Calculated properties

At the rev-vdW-DF2 level, Ti₄Ga₃Al [No. 47] shows a near-Fermi-level density of states (DOS, window half-width ≈ 0.2 eV) of 0.760 states/eV per atom. According to PBE, Ba₄Ni₉In₁₃ [No. 187] has a volume of 22.1 Å3/atom.